DFT results

bare TiN(100) versus amorphous SiO2 with 4.1 OH per nm², initial uptake of tricarbonyl(trimethylenemethane)ruthenium with no inhibitor, precursor at 10 Pa; transition-state theory on optB88-vdW//r2SCAN+rVV10 (no better than guessing on published processes) (remark: r2SCAN+rVV10 missed its lab check on sticking probabilities; first steps on ideal surfaces, not a film's selectivity; one patch of a glass that a learned potential made; the limits are for a further step that takes 1 s or no time; the reference surface relaxed to a lower form; the slab has a lower form; this approach missed its lab check on selectivity); lower limit of log10 of the uptake rate on TiN(100) over that on SiO2 (150 °C): 2.8; lower limit of log10 of the uptake rate on TiN(100) over that on SiO2 (250 °C): -0.2; lower limit of log10 of the uptake rate on TiN(100) over that on SiO2 (350 °C): -2.0; upper limit of log10 of the uptake rate on TiN(100) over that on SiO2 (150 °C): 4.6; upper limit of log10 of the uptake rate on TiN(100) over that on SiO2 (250 °C): 6.3; upper limit of log10 of the uptake rate on TiN(100) over that on SiO2 (350 °C): 7.2